First-principles data

Q: What does scalar-relativistic ωB97M-V give for a neutral Ar atom interacting with a neutral Pt atom in vacuum (lowest state found, impact parameter b = 0, vs. E_cm) (remark: not checked against measurements; lacks spin-orbit coupling, which matters here)?
A: The distance of closest approach r_0 at E = 1 eV is 1.975 Å, the distance of closest approach r_0 at E = 3 eV is 1.802 Å, the distance of closest approach r_0 at E = 10 eV is 1.578 Å, the distance of closest approach r_0 at E = 30 eV is 1.347 Å and the distance of closest approach r_0 at E = 100 eV is 1.077 Å.